{"compound": "orthorhombic ordered In0.5Ga0.5N", "space_group": "Pmc21", "system": "(110) surface", "method": "DFT (r2SCAN)", "ionization energy [eV]": 5.38}
{"compound": "orthorhombic ZnTi4N2", "space_group": "Cmcm", "method": "isotropic Eliashberg theory in r2SCAN", "superconducting temperature by isotropic Eliashberg theory [K]": 0.0}
{"compound": "AlTi2O5", "space_group": "Cmcm", "method": "HSEsol", "largest atomic moment [μB]": 0.59, "magnetisation [T]": 0.00, "lead of parallel spins over the best other order [meV per magnetic atom]": -7}
{"compound": "monoclinic AsSeS", "space_group": "C2/m", "method": "r2SCAN+D4", "density [g/cm³]": 4.52, "energy above competing phases [meV/atom]": 116}
{"compound": "orthorhombic Co4NdPr", "space_group": "Pmmm", "method": "DFT (r2SCAN)", "shear modulus [GPa]": 42, "Young's modulus [GPa]": 111}
{"compound": "monoclinic NbZr5C6", "space_group": "C2/m", "method": "phonons alone in r2SCAN, at 300 K", "mean free path of electrons at 300 K in r2SCAN [nm]": 9.6}
{"compound": "tetragonal In3Sr5", "space_group": "I4/mcm", "method": "phonons alone in r2SCAN, at 300 K", "mean free path of electrons at 300 K in r2SCAN [nm]": 4.4}
{"compound": "monoclinic InMg2CuSe4", "space_group": "Cm", "method": "r2SCANh", "theoretical least direct gap [eV]": 0.89, "theoretical band gap with spin-orbit coupling [eV]": 0.88, "density [g/cm³]": 4.44, "energy above competing phases [meV/atom]": 32}
{"compound": "tetragonal Sc2La2O", "space_group": "P4/mmm", "method": "DFT (r2SCAN)", "theoretical band gap [eV]": 0.00}
{"compound": "Pr3GaTe2", "space_group": "Fddd", "method": "hybrid DFT (HSE06)", "remark": "4f levels left out", "theoretical band gap [eV]": 0.00}
{"compound": "trigonal In2Sc4O9", "space_group": "P-3c1", "method": "hybrid DFT (HSE06)", "theoretical least direct gap [eV]": 5.47, "theoretical band gap with spin-orbit coupling [eV]": 5.46, "density [g/cm³]": 5.11, "energy above competing phases [meV/atom]": 46}
{"compound": "rhombohedral Ni8P3", "space_group": "R-3c", "method": "r2SCAN+rVV10", "shear modulus [GPa]": 60, "Young's modulus [GPa]": 165}
{"compound": "tetragonal ZnCdMg2O4", "space_group": "I-42m", "method": "hybrid DFT (HSE06)", "lattice thermal conductivity in its best direction at 300 K by the Boltzmann equation in HSE06 [W/(m K)]": 27.99, "rise in the lattice thermal conductivity in HSE06 at 300 K with one isotope of each element [%]": 5.9}
{"compound": "rhombohedral ZnBiO3", "space_group": "R3", "method": "r2SCAN+rVV10", "energy of formation [eV/atom]": -1.26}
{"compound": "AlGeO3", "space_group": "P-31m", "method": "HSE06 with independent particles", "Abbe number on HSE06's bands": 44.6, "electronic permittivity by independent particles on HSE06's bands": 3.09, "absorption coefficient at 193 nm on HSE06's bands [per μm]": 23.25}
{"compound": "Si2TeSe", "space_group": "R-3m", "method": "DFT (r2SCAN)", "net moment [μB/atom]": 0.00}
{"compound": "orthorhombic Pd2GdSi", "space_group": "Pnma", "method": "DFT (r2SCAN)", "bulk modulus [GPa]": 132}
{"compound": "orthorhombic TbNiSO7H3", "space_group": "Pnma", "method": "r2SCAN+U", "shear modulus [GPa]": 43, "Young's modulus [GPa]": 110}
{"compound": "orthorhombic Al6Fe5Mn", "space_group": "Cmmm", "system": "(132) surface", "method": "DFT (r2SCAN)", "work function [eV]": 4.70}
{"compound": "tetragonal SnBa4S5", "space_group": "I4", "method": "r2SCAN+rVV10", "volume [Å³/atom]": 31.3}
{"compound": "MgZnSi2P4", "space_group": "I-4", "method": "r2SCANh, of the electrons alone, at long wavelengths", "birefringence": 0.014, "refractive index": 2.858}
{"compound": "tetragonal Zn2CdMgS4", "space_group": "I-42m", "method": "DFT (r2SCAN)", "energy of formation [eV/atom]": -1.09}
{"compound": "trigonal Hf2YN3", "space_group": "P-3m1", "method": "DFT (r2SCAN)", "phonon-limited resistivity at 300 K [μΩ cm]": 15.2}
{"compound": "rhombohedral PbHfB2O6", "space_group": "R-3", "system": "temperature: 300, mass of: Pb, mass: 87.6", "method": "Boltzmann equation in the hybrid HSE06, with Pb's mass set to 87.6", "share of the lattice thermal conductivity that is tunnelling between modes at 300 K by the Boltzmann equation in HSE06, with one element's mass changed [%]": 13.86, "share of the heat-carrying phonons' scattering that is by four-phonon collisions at 300 K by the Boltzmann equation in HSE06, with one element's mass changed [%]": 18.3, "free path beyond which half of the heat is carried at 300 K by the Boltzmann equation in HSE06, with one element's mass changed [nm]": 6.9, "lattice thermal conductivity along a at 300 K by the Boltzmann equation in HSE06, with one element's mass changed [W/(m K)]": 2.80, "lattice thermal conductivity along b at 300 K by the Boltzmann equation in HSE06, with one element's mass changed [W/(m K)]": 2.80, "lattice thermal conductivity along c at 300 K by the Boltzmann equation in HSE06, with one element's mass changed [W/(m K)]": 1.73}
{"compound": "orthorhombic ZnMg2SeS2", "space_group": "Cmc21", "method": "hybrid DFT (HSE06)", "theoretical band gap [eV]": 3.86}
{"compound": "D019 SnFe3", "space_group": "P63/mmc", "method": "r2SCAN, for the best-conducting or the mean polarisation", "remark": "above a zero of ε1 at 1.94 eV that is too damped to count", "energy of the lowest plasmon for the best-conducting or the mean polarisation [eV]": 16.40}
{"compound": "trigonal In4Bi2Se9", "space_group": "P-3c1", "system": "temperature: 300, bands: hse06, carriers: electrons, doping: 19", "method": "strained cells' stresses (r2SCAN)", "longitudinal modulus, as AMSET was given it [GPa]": 88}
{"compound": "cubic Al3Hf3N", "space_group": "Fd-3m", "method": "Boltzmann equation in the hybrid HSE06", "share of the lattice thermal conductivity that is tunnelling between modes at 300 K by the Boltzmann equation in HSE06 [%]": 3.69, "mean width of the phonons, as a share of their frequency, at 300 K by the Boltzmann equation in HSE06 [%]": 0.67}
{"compound": "triclinic SrNi2P2O8", "space_group": "P-1", "method": "Boltzmann equation in r2SCAN+U", "share of the lattice thermal conductivity that is tunnelling between modes at 300 K by the Boltzmann equation in r2SCAN+U [%]": 16.25, "mean width of the phonons, as a share of their frequency, at 300 K by the Boltzmann equation in r2SCAN+U [%]": 2.93}
{"compound": "tetragonal Ga2Cu2Er", "space_group": "I4/mmm", "method": "DFT (r2SCAN)", "density [g/cm³]": 8.69, "energy above competing phases [meV/atom]": 19, "states at Fermi level [per eV per atom]": 0.45}
{"compound": "MgBeSe2", "space_group": "I-42d", "method": "r2SCAN+rVV10", "energy of formation [eV/atom]": -1.16}
{"compound": "trigonal InTi2", "space_group": "P-3m1", "method": "DFT (r2SCAN)", "net moment [μB/atom]": 0.27}